compound & space group & case & functional & remark & result \\
\hline
monoclinic HfO2 & P21/c & C on O's site next to In on Hf's site, charge 0, spin 1/2, on the O site with 3 Hf at a mean 2.08 Å, about C1 symmetry, nucleus: Hf with 7 O at 2.04 to 2.26 Å, 3.02 Å from the atom with the most spin & PBEsol on HSE06 geometries & the isotropic part lacks core polarization & isotropic hyperfine coupling constant of ¹⁷⁷Hf 33.7 MHz; axial part (A∥ − A$_{iso}$)/2 of the ¹⁷⁷Hf hyperfine tensor 2.29 MHz \\
aqueous Al–As oxidation reaction between H2O2 and the AlCl2(H2O)–AsH2 molecular cluster model of AlAs & - & 1 M etchant, +3 explicit H2O, multi-step oxidation & r²SCAN-D4/SMD//B3LYP-D4 & this method missed its lab check; includes the metal's uptake of water; the metal may hold too few waters & G(reactant complex) − G(separated reactants) at 25 °C -6.5 kJ/mol; Gibbs free energy of the first transition state (H transfer) relative to the separated reactants at 25 °C 19.1 kJ/mol; G(INT1) − G(separated reactants), intact bond, metal with no new group other than water, 25 °C -57.3 kJ/mol; free energy of the second transition state (formation of the Al–O bond) relative to the isolated reactants at 25 °C -21.0 kJ/mol; free energy of intermediate 2, with the bond unbroken and a new non-aqua ligand on the metal centre, relative to the isolated reactants at 25 °C -45.1 kJ/mol; G(TS3, 2 H transfers) − ΣG(isolated reactants) at 25 °C -25.1 kJ/mol \\
AlH3(N(CH3)3) adsorbed on Al/Ir-terminated IrAl(110) precovered with 3.9 Al per nm² & - & lateral cell area: 1.02 nm² & r²SCAN+rVV10//rev-vdW-DF2 & the same calculation in rev-vdW-DF2 missed its lab check on clean surfaces; the surface itself rearranges; it may split as it lands & adsorption energy difference from the bare surface (positive if weaker) 1.92 eV \\
gaseous MgCp(tBu)⁺ & - & doublet, cation of: (tert-butyl)(cyclopentadienyl)magnesium & ωB97X-D3(BJ) & - & zero-point energy 5.542 eV \\
cubic SrTiO$_{3}$ (Pm-3m) with a 12.5% Mo fraction on the Ti sublattice (2.1×10²¹ cm⁻³) & - & neutral dopants arranged periodically, cell fixed to the undoped r2SCAN cell & r2SCAN & not checked against measurements & average linear lattice expansion if the cell were free to relax 0.278 %; solute lattice expansion coefficient (linear strain per solute number density) 1.33 Å³; calculated band gap change due to dopant-induced lattice strain alone -0.019 eV \\
P replacing Co at the coincident-site interface formed by Si-terminated CoSi$_{2}$(111) and Ru(0001) & - & one solute per 0.86 nm² of interface, lattice-matched at 7:13 surface cells with a 5.2° twist, mismatch strain of 2% and 2% taken up by Ru & RPBE & the same calculation in r2SCAN missed its lab check; an idealized interface, with no sites tried inside the Ru; the conductor would break within itself first & Rice-Wang change in cleavage work per impurity atom (negative when embrittling), impurity left on the Ru side of the cleaved interface -1.60 eV \\
NH$_{3}$_ads + Cl_ads → NH$_{2}$_ads + HCl_ads on the Al-terminated D023-ZrAl$_{3}$(110) surface & - & - & optB88-vdW//rev-vdW-DF2 & the same calculation in rev-vdW-DF2 missed its lab check & activation barrier from reactants adsorbed at infinite separation 1.55 eV \\
amorphous-phase HfSiO$_{4}$ & - & reaction Hf-O + CH3OH → Hf-OCH3 + H-O of one molecule with one Hf-O bond, r(Hf–O) = 2 Å, θ(Hf–O–Si) = 164°, one bond selected for low E$_{TS}$, attacked Hf CN = 6 (O), leaving O CN = 1 (Si) + 1 (Hf) & PBE0-D3(BJ) on r²SCAN+rVV10 geometries & not checked against measurements; a learned potential made the glass; other bonds change too; the search is unsure in glasses with a metal & ΔE(free molecule + empty glass → pre-reaction complex) -0.97 eV \\